Computed values

[rMS-RPBEl] Sc2MoAl3 (R-3m): electronic density of states near the Fermi level (within about 0.2 eV) = 0.741 states/eV per atom
[LAK] ZnPb2Sn2Te5 (Imm2, orthorhombic): electronic density of states near the Fermi level (within about 0.2 eV) = 0.096 states/eV per atom
[r2SCAN] InPd2Ga (Cmcm, orthorhombic): electronic density of states near the Fermi level (within about 0.2 eV) = 0.311 states/eV per atom
[GAM] Hf3Co4Zn (R-3m, rhombohedral): electronic density of states near the Fermi level (within about 0.2 eV) = 0.401 states/eV per atom, spin polarisation of the electronic states near the Fermi level = 65.59 %, maximum local spin moment = 0.880 μ_B